Simulation summary

| Compound | System | Method | Remark | Quadrupole coupling C_Q of ⁷¹Ga [MHz] |
|---|---|---|---|---|
| amorphous InGaZnO4 of low density (5.24 g/cm³) | Ga atom (bonded to 4 O; 3.13 Å from the defect) at interstitial H (charge -1; as H on metal; nearest metals In at 1.7 Å, Ga at 3.1 Å, Ga at 3.5 Å, Zn at 3.7 Å and Ga at 3.7 Å) | HSE06 on r²SCAN geometries | such values missed their lab check; a learned potential made the glass; usually not the lowest form at this charge | 17.8 |
| amorphous In-Ga-Zn oxide (In:Ga:Zn = 1:3:2) | Ga atom (bonded to 4 O; 3.37 Å from the defect) at an O vacancy holding one H (charge -1; as H on metal; the missing O was bonded to 1 In, 1 Ga and 2 Zn; nearest metals Ga at 1.5 Å, Zn at 1.9 Å, Zn at 2.6 Å, In at 2.7 Å and Ga at 3.6 Å) | LAK on r²SCAN geometries | such values missed their lab check; a learned potential made the glass; it may ionize in a larger cell; metals trap two of the electrons, and in HSE06 such forms are almost never as stable as charge +1 | 19.3 |
| amorphous indium gallium zinc oxide with an atomic ratio of In:Ga:Zn = 1:4:1 | Ga atom (bonded to 5 O; 3.29 Å from the defect) at interstitial H (charge -1; as a hydroxyl; nearest metals Ga at 2.4 Å, In at 2.4 Å, Ga at 2.6 Å, Ga at 2.7 Å and Ga at 3.3 Å) | LAK on r²SCAN geometries | such values missed their lab check; a learned potential made the glass; metals trap two of the electrons, and in HSE06 such forms are almost never as stable as charge +1; includes a lasting rearrangement of the glass | -8.9 |
| non-crystalline Ga2O3 | Ga atom (bonded to 5 O; to 6 O without the defect; 2.90 Å from the defect) at interstitial H (charge -1; as a hydroxyl; nearest metals Ga at 2.6 Å, Ga at 2.6 Å, Ga at 2.8 Å, Ga at 2.8 Å and Ga at 2.9 Å) | LAK on r²SCAN geometries | such values missed their lab check; a learned potential made the glass; metals trap two of the electrons, and in HSE06 such forms are almost never as stable as charge +1 | -26.4 |